DFT results

When the CoRu3 (100) surface [Imm2] (film thickness 8.0 Å) is calculated with PBE, the electronic DOS in a window of about ±0.2 eV centered on the Fermi energy is 1.408 states/eV per atom, the degree of spin polarisation around EF is -7.42 % and the maximum site-projected spin moment is 1.759 μ_B.
We ran WC on the (110) surface of VCo2Al [Fm-3m] (4.0 Å film) and found that its total magnetic moment per atom is 0.00 μB/atom.
When Ta substituting for Ti in FeB-type TiSi [Pnma] (6.25% Ta) is calculated with PBE, the electronic DOS in a window of about ±0.4 eV centered on the Fermi energy is 0.416 states/eV per atom.
We ran MACE-MPA-0 (machine-learned potential) on NiCo2Si6 [Immm] and found that its ΔHf is -0.47 eV per atom.
When TiNiSi [F-43m] is calculated with PBEsol, the unit-cell parameter a is 5.516 Å, the crystal density is 5.328 g cm⁻³, the average nearest-neighbor distance ⟨dNN⟩ is 2.389 Å and the smallest interatomic separation is 2.389 Å.
We ran LDA on a neutral W vacancy in MoWSSe3 [P3m1] (24-atom supercell, referenced to the pure elements) (remark: doubtful: it includes the strain energy of another functional's geometry) and found that its defect formation enthalpy ΔHf is 5.26 eV.
When a neutral N vacancy (site 3 of 3) in AlGa3N3As [P3m1] (32-atom simulation cell) is calculated with PBE, the mean radial shift ⟨Δr⟩ of the defect's first neighbours (negative if inward) is -0.244 Å and the max. displacement of host atoms is 0.945 Å.
When the ordered Sc0.5Al0.5N (11-20) surface [P3m1] (film thickness 8.3 Å) is calculated with LDA (remark: doubtful: it includes the strain energy of another functional's geometry), the surface energy σ is 1.71 J m-2.